DFT results

CoSi on Si(110), with segregated Cl by r²SCAN with HSE06 band edges (remark: this method failed its lab check) → Schottky barrier height for electrons 0.48 eV, Schottky barrier height for holes 0.64 eV